Computed values

Ca3SeC3 [Cmmm]; HSE06; longest distance from Se to its first shell of neighbours: 2.987 Å